DFT results

PBEsol gives the (10-10) surface of 2H-SiC (space group P63mc) (5.3 Å film, hydrogen-capped) a γ (relative to bulk and molecular H2) of 0.009 J m⁻².